Computed values

With B3LYP-D4/C-PCM, we obtain for the second intermediate in the aqueous oxidation of the Ga-As bond of GaCl2(H2O)-AsH2 (a cluster model of GaAs) by Br2 (3 further explicit waters, etchant at 1 mol/L, multistep oxidation; at this point: with the bond whole and no new group other than water on the metal after the oxidant has split) an internuclear distance of the scissile Ga–As bond to the leaving group of 2.486 angstrom.
With r2SCAN, we obtain for carbon replacing nitrogen neighboring carbon replacing nitrogen (C_N–C_N) in β-trisilicon tetranitride (defect charge 0, at the N position coordinated by 3 silicon atoms at 1.73 Å) a mean Bader charge on 6 Si atoms at 2.3 Å from the defect centre of 3.00 e, a mean Bader charge on 3 N atoms at 2.6 Å from the defect centre of -2.31 e and a mean Bader charge on 5 N atoms at 3.2 Å from the defect centre of -2.32 e.
Calculations on an O atom (bonded to 3 In and 1 Zn; 2.58 Å from the defect) at an O vacancy holding one H (charge +1; as H on metal; the missing O was bonded to 2 In and 2 Zn; nearest metals In at 2.0 Å, Zn at 2.2 Å, Zn at 2.2 Å, In at 2.6 Å and Zn at 3.2 Å) in InGaZnO4 in the amorphous state with HSE06 on r2SCAN geometries (remark: such values missed their lab check; a learned potential made the glass; the sign means little, as η is near 1) yield a NQCC C_Q for ¹⁷O of 2.52 MHz.
With r2SCAN+rVV10+SOC, we obtain for the S adatom on the Se side of free-standing monolayer Janus 2H-WSSe (remark: the same atoms are lower as another defect; such values missed their lab check) an acceptor ionization energy (0/-) of 1.88 eV, an acceptor level (0/-) below Ec of -0.30 eV and an absolute (0/-1) transition level (vacuum level = 0) of -3.54 eV.
With r2SCAN, we obtain for Cl migration by the interstitial mechanism in RhAl [Pm-3m] (at the highest saddle for diffusion in three dimensions, Cl next to 4 Al and 2 Rh) a closest Cl-Al contact of 2.10 angstrom, a closest Cl-Rh contact of 2.14 angstrom, a distance from Cl to the nearest ideal Rh lattice site of 1.56 angstrom and a Cl hop length of 1.26 angstrom.
Calculations on the aqueous species Ga(C4H5NO4)(H2O)3⁺ (octahedral, singlet, ligand bound by 1 amine N and 2 carboxyl O; ligand, in any protonation state: L-aspartate) with B3LYP-D4/C-PCM with no outer waters yield a max. harmonic vib. freq. of 3791 cm^-1.
Calculations on a Ga atom (bonded to 4 O; 3.77 Å from the defect) at an O vacancy holding one H (charge -1; as H on metal; the missing O was bonded to 3 Ga; nearest metals Ga at 1.3 Å, Ga at 1.8 Å, Ga at 2.5 Å, Ga at 3.0 Å and Ga at 3.1 Å) in Ga2O3 in the amorphous state with LAK on r2SCAN geometries (remark: such values missed their lab check; a learned potential made the glass; metals trap two of the electrons, and in HSE06 such forms are almost never as stable as charge +1) yield a ⁷¹Ga quadrupolar coupling constant C_Q of 11.9 MHz.
Calculations on an O atom (bonded to 4 In; 3.94 Å from the defect) at interstitial H (charge -1; as H on metal; nearest metals In at 1.8 Å, In at 2.0 Å, In at 2.9 Å, In at 2.9 Å and In at 3.0 Å) in In-Zn-O in the amorphous phase (In:Zn at. ratio 1:1) with r2SCAN (remark: not checked against measurements; a learned potential made the glass; usually not the lowest form at this charge; without the cell's charged background, about 0.2 eV higher per unit of positive charge; with the core hole its sign may differ) yield an O 1s binding energy shift in the initial-state approximation, relative to the O mean in the pristine film of 0.22 eV and an initial-state oxygen 1s core-electron binding energy minus that of the same atom without the defect of 0.00 eV.
With PBE0-D3(BJ)//ωB97X-D3(BJ), we obtain for free-electron attachment to gas-phase Co(O2CH) producing the atomic cobalt anion and neutral O2CH (remark: not checked against measurements) a thermochemical onset at 0 K of 2.87 eV.
With PW6B95-D3(BJ)//ωB97X-D3(BJ), we obtain for the gas-phase protolysis Ir(C2H4)2Cp + HCOOH → Ir(C2H4)2(HCOO) + CpH (remark: the same calculation in ωB97M-V missed its lab check on activation energies) an enthalpy of activation at 298 K (singlet pathway, from separated reactants) of 114.9 kJ mol⁻¹.
Calculations on a vacancy of Si in Si2N2O [Cmc21] (charge -3, spin 1/2, about C1 symmetry, nucleus: Si with 1 O at 1.63 Å and 3 N at 1.65 to 1.74 Å, 1.65 Å from the atom with the most spin) with PBEsol on HSE06 geometries (remark: the isotropic part lacks core polarization) yield a ²⁹Si isotropic hyperfine coupling constant of 20.4 MHz and a ²⁹Si dipolar hyperfine coupling T (A∥ = a_iso + 2T) of -1.51 MHz.
With rev-vdW-DF2//r2SCAN+rVV10, we obtain for RuO4 adsorbed on a full inhibitor layer of isopropanol (bound by iPrOH → C3H7O* + ½ H2; 3.8 per nm²), less one molecule per cell, on bare Ru(0001) (1.57 nm² cell) (remark: not checked against measurements) a non-dissociative adsorption energy (negative if bound) of -4.09 eV.